At the r2SCAN level, a Ga3Sr3N5(001) slab (space group C2/c, #15) (remark: may be polar) shows a surface energy per unit area of 1.04 J m-2. At the r2SCAN level, a Fe6Si2B(11-21) slab (space group P-62m, #189) shows a surface energy per unit area of 2.21 J m-2. According to r2SCAN, a (112) slab of YPt2B2C (yttrium platinum borocarbide) (space group I4/mmm, #139) has a surface energy per unit area of 1.26 J m-2. At the r2SCAN level, a Bi14Cd8Ba11(100) slab (space group C2/m, #12) (remark: perhaps lowered by a distortion) shows a surface energy per unit area of 0.43 J m-2. At the r2SCAN+rVV10 level, a ZnBa3O4(10-14) slab (space group R-3c, #167) shows a surface energy per unit area of 0.83 J m-2. According to r2SCAN, an Al4Gd3SmO12(121) slab (space group Pm, #6) has a surface energy per unit area of 1.62 J m-2. According to r2SCAN, an In4Au2Pr(010) slab (space group Pnma, #62) has a surface energy per unit area of 0.81 J m-2. At the r2SCAN+rVV10 level, a Zn2HgMgS4(110) slab (space group I-42m, #121) shows a surface energy per unit area of 0.62 J m-2. According to r2SCAN+rVV10, an Os2ThGe2(001) slab (space group I4/mmm, #139) has a surface energy per unit area of 1.63 J m-2. According to r2SCAN, a Co4MnTi3(111) slab (space group Im-3m, #229) has a surface energy per unit area of 2.67 J m-2. According to r2SCAN, a Cu2SrO2(103) slab (space group I41/amd, #141) has a surface energy per unit area of 0.91 J m-2. According to r2SCAN+rVV10, a HgSb2(110) slab (space group I4122, #98) has a surface energy per unit area of 0.34 J m-2. According to r2SCAN, an AlRb3O3(110) slab (space group C2/m, #12) has a surface energy per unit area of 0.41 J m-2. According to PBEsol, a Cr2Nb2C3(001) slab (space group C2/m, #12) (non-spin-polarized) has a surface energy per unit area of 2.57 J m-2. According to r2SCAN, a (01-12) slab of Sc2O3 (scandium oxide) (space group R-3c, #167) has a surface energy per unit area of 1.35 J m-2. According to r2SCAN+rVV10, a WLuN2(111) slab (space group Pnma, #62) has a surface energy per unit area of 2.69 J m-2. According to r2SCAN, a Ti5Sr5O13(111) slab (space group P-1, #2) has a surface energy per unit area of 1.12 J m-2. According to r2SCAN+U, an α-manganese dioxide(210) slab has a surface energy per unit area of 1.10 J m-2. According to r2SCAN, a Ni3CuO6(110) slab (space group Cmmm, #65) has a surface energy per unit area of 1.18 J m-2. According to r2SCAN, a Ti4SiC2(110) slab (space group Cmcm, #63) has a surface energy per unit area of 2.35 J m-2. At the PBEsol level, a PdNb3(010) slab (space group Cmmm, #65) shows a surface energy per unit area of 2.37 J m-2. At the r2SCAN level, a TiZrC(201) slab (space group C2/m, #12) shows a surface energy per unit area of 1.92 J m-2. According to r2SCAN, a ScZn2SbO6(0001) slab (space group R3, #146) (remark: may be polar) has a surface energy per unit area of 1.56 J m-2. At the r2SCAN level, an In2PdMg2(001) slab (space group I4/mmm, #139) shows a surface energy per unit area of 0.42 J m-2.